Computed values

| Formula | Space group | Method | Result |
|---|---|---|---|
| Mg2V2O7 | P-1 | r²SCAN | bulk modulus B 88 GPa |
| Eu3Ag2In9 intermetallic | Immm | r²SCAN | 5s-projected electron count per In site in the occupied bands 1.0; occupied In 5s band centre relative to EF -6.00 eV; 5p-projected electron count per In site in the occupied bands 2.1; occupied In 5p band centre relative to EF -2.94 eV |
| cubic Mg2Si | - | r2SCAN shifted to the HSE06 gap | α_direct at λ = 589 nm 0.00 per μm; ideal solar cell efficiency η (thickness L = 0.5 μm, direct absorption) 1.2 % |
| Mg3Ag3Ga2 intermetallic | P-62m | r²SCAN | EFG Vzz (Mg) 0.68 ×10²¹ V/m²; asymmetry parameter η of the Mg EFG tensor 0.16; Mg quadrupolar coupling magnitude 3.28 MHz; highest-frequency Mg NQR line 0.978 MHz; EFG Vzz (Ag) 8.88 ×10²¹ V/m²; asymmetry parameter η of the Ag EFG tensor 0.14 |